First-principles data

At the r²SCAN+U fit to orders level, Hg<sub>2</sub>Fe<sub>3</sub>O<sub>2</sub>F<sub>7</sub> (#12) (transition: Néel) shows a paramagnetic Curie temperature θ<sub>p</sub> by total-energy mapping of magnetic orders of -658 K.